Calculated properties

Compound, Case, Functional, Remark, Result
amorphous In-Ga-O with In:Ga = 1:2, "In atom (neighbours O at 2.05, 2.11, 2.17, 2.17 and 2.24 Å; nearest metal Ga at 3.13 Å), quenched sample no. 6, free of defects", LAK ΔSCF on r²SCAN geometries, not checked against measurements; a learned potential made the glass, core-electron binding energy shift ΔCEBE of In 3d from the In mean in the defect-free film 0.21 eV
V_O near the amorphous-Al2O3/SnO(001) interface, "0.8 Å from interface 2 in a-Al2O3, coordinated by 2 Al", HSE06+D3(BJ), one site in one model, "net spin magnetic moment in charge state 0 0.00 Bohr magnetons; d_min(Al–Al) across the vacancy, q = 0 2.73 Å"